Simulation summary

Task: estimate the HSE06 + SOC result for mobile holes (h⁺) in TiGa₂MgO₆ [R3].
Answer: 300 K Seebeck coefficient when doped to 1e+18 carriers per cubic centimeter 710 uV/K, 300 K Seebeck coefficient when doped to 1e+19 carriers per cubic centimeter 512 uV/K, 300 K Seebeck coefficient when doped to 1e+20 carriers per cubic centimeter 323 uV/K and 300 K Seebeck coefficient when doped to 1e+21 carriers per cubic centimeter 173 uV/K

Q: What does r2SCAN + SOC give for electrons in the conduction band of Al₂CuAgO₄ [P6̄m2] (remark: The undoped crystal's own electrons and holes change the coefficient by 10 μV/K or more up to 10¹⁸ per cm³ at 900 K, and the second set's often at heavier doping and lower temperature too. Those values hang on the gap, and on giving electrons and holes the same relaxation time. r2SCAN usually makes a gap too narrow. HSE06 gives these bands a gap of 2.34 eV)?
A: The 300 K Seebeck coefficient when doped to 1e+18 carriers per cubic centimeter is -489 uV/K, the 300 K Seebeck coefficient when doped to 1e+19 carriers per cubic centimeter is -294 uV/K, the 300 K Seebeck coefficient when doped to 1e+20 carriers per cubic centimeter is -121 uV/K and the 300 K Seebeck coefficient when doped to 1e+21 carriers per cubic centimeter is -22 uV/K.